Computed values

Compound  Space group  Case  Method  Remark  Result
cubic ordered Mg$_{0.25}$Zn$_{0.75}$Se  P$\bar{4}$3m  Pt substitutional on Zn, ordered phase of the alloy  DD-RSH-CAM  -  distance from the Pt atom to its nearest neighbour, Se (charge +1) 2.47 Å; displacement of the Pt atom from the lattice site (charge +1) 0.01 Å; distance from the Pt atom to its nearest neighbour, Se (charge 0) 2.46 Å; displacement of the Pt atom from the lattice site (charge 0) 0.27 Å; distance from the Pt atom to its nearest neighbour, Se (charge -1) 2.42 Å; displacement of the Pt atom from the lattice site (charge -1) 0.76 Å
w-AlN  -  B substitutional on Al adjacent to a Si substitutional on Al, charge 0, spin 1/2, about C1 symmetry, nucleus: Al with 4 N at 1.88 to 1.94 Å and 1 B at 2.46 Å, 2.46 Å from the atom with the most spin  PBEsol on HSE06 geometries  the isotropic part lacks core polarization  isotropic ²⁷Al hyperfine coupling a -1.27 MHz; axial ²⁷Al hyperfine coupling b (A∥ = a + 2b) 6.15 MHz
amorphous In-Ga-Zn oxide (In:Ga:Zn = 1:3:2)  -  Zn atom (bonded to 5 O at 1.97 to 2.20 Å), defect-free, quenched sample 6  HSE06 on r2SCAN geometries  such values missed their lab check; a learned potential made the glass  quadrupole coupling C_Q of ⁶⁷Zn 15.7 MHz
CuAu-I ordered In$_{0.5}$Ga$_{0.5}$As  -  C substitutional on As adjacent to a Sn substitutional on In, In and Ga in alternate (001) planes (the real alloy is mostly random), charge 0, Cs symmetry, local vibrational mode: the 3rd highest of 3, mainly a stretch of In-C  r²SCAN  -  harmonic wavenumber 503 cm-1; harmonic wavenumber (64-site cell, one k-point) 490 cm-1; harmonic wavenumber (¹³C in place of ¹²C at the defect's C) 484 cm-1
gas-phase protolysis W((CH3)3CN)2(N(CH3)2)2 + HI → W((CH3)3CN)2(N(CH3)2)I + HN(CH3)2  -  -  PBE0-D3(BJ)//ωB97X-D3(BJ)  the same calculation in ωB97M-V missed its lab check on transition metals' reaction enthalpies  reaction enthalpy at 298 K -76.3 kJ/mol
amorphous In-Ga-Zn-O (In:Ga:Zn = 3:2:1)  -  O atom (bonded to 2 In and 1 Ga at 1.87 to 2.20 Å), pristine structure from quench run 7  r²SCAN  such values missed their lab check; a learned potential made the glass  quadrupole coupling C_Q of ¹⁷O 4.77 MHz; field-gradient asymmetry η 0.25
amorphous Ga-Zn oxide (Ga:Zn = 1:1)  -  Zn atom (bonded to 4 O; 3.28 Å from the defect) at an O vacancy (charge 0; the missing O was bonded to 1 Ga and 3 Zn; nearest metals Zn at 1.6 Å, Ga at 1.6 Å, Zn at 1.8 Å, Ga at 3.0 Å and Zn at 3.0 Å)  r²SCAN  such values missed their lab check; a learned potential made the glass  quadrupole coupling C_Q of ⁶⁷Zn -18.3 MHz; field-gradient asymmetry η 0.41
α-quartz SiO$_2$(0001) covered with geminal silanols at a density of 9.7 nm⁻²  -  band of the O-H stretch of hydrogen-bonded OH bonded to Si (the lower in wavenumber of 2 such; 2 modes per cell) at the reacting site before the step O-H* + SiMe3(NMe2) → O-SiMe3* + HNMe2, supercell cross-section 1.4 nm²  r2SCAN+rVV10  not checked against measurements  infrared intensity (per cell, field normal to the surface) 12 km/mol
amorphous In-Ga-Zn oxide (In:Ga:Zn = 2:1:1)  -  H on metal at an O vacancy holding one H (charge +1)  LAK on r2SCAN geometries  such values missed their lab check, which had only other elements; a learned potential made the glass; some sites include a lasting rearrangement of the glass  size of the quadrupole coupling C_Q of ²H (mean over the 4 sites where it's bonded to 1 In and 1 Ga) 0.068 MHz; size of the quadrupole coupling C_Q of ²H (mean over the 3 sites where it's bonded to 1 In and 1 Zn) 0.064 MHz
uncovered (0001) face of ruthenium  -  C atom (bonded to 3 H and N; one of 4 alike) of intact adsorbed Zr(NEtMe)4, coverage 0.63 × 10¹⁴ cm⁻²  r2SCAN ΔSCF on r2SCAN+rVV10 geometries  not checked against measurements  core-level C 1s binding-energy shift (relative to C bonded to 3 H and N in gaseous Zr(NEtMe)4, a mean over 4 such atoms, after adding the adsorbate-free surface's work function) -0.35 eV; initial-state part of the C 1s shift (relative to C bonded to 3 H and N in gaseous Zr(NEtMe)4, a mean over 4 such atoms, after adding the adsorbate-free surface's work function) 2.04 eV; final-state (screening) part of the C 1s shift (relative to C bonded to 3 H and N in gaseous Zr(NEtMe)4, a mean over 4 such atoms, after adding the adsorbate-free surface's work function) -2.39 eV
zinc-blende GaAs  -  Ti in an interstitial position, q = +1, S = 3/2, without phonon–carrier scattering, n$_{def}$ = 1×10²⁰ cm⁻³  HSE06 (partly with r2SCAN force constants) + T-matrix and Boltzmann transport  the same calculation in r2SCAN missed its lab check on dopants that give free carriers; the defect's scattering is probably a little low; leaves out scattering by the defect's spin or reorientation  mean phonon-defect scattering rate from the force-constant change alone (0.5 THz) 0.012 ns⁻¹; mean phonon-defect scattering rate from the force-constant change alone (1 THz) 0.23 ns⁻¹; mean phonon-defect scattering rate from the force-constant change alone (1.5 THz) 2.1 ns⁻¹; mean phonon-defect scattering rate from the force-constant change alone (2 THz) 34 ns⁻¹; mean phonon-defect scattering rate from the force-constant change alone (3 THz) 85 ns⁻¹; mean phonon-defect scattering rate from the force-constant change alone (4 THz) 26 ns⁻¹
bare θ-TaN(0001), ending in Ta  -  ordered monolayer of the phosphonic acid C18H39O3P (R-PO(OH)2 → RPO3H* + ½ H2, R = octadecyl), 3.36 molecules per nm², 1 per cell  BEEF-vdW on rev-vdW-DF2 geometries  not checked against measurements; the uncoated surface has a lower, rebuilt form; a packing that reacted further is lower, so the layer may not last  reaction energy per molecule (from the uncoated surface and the gas, negative if favourable) -3.72 eV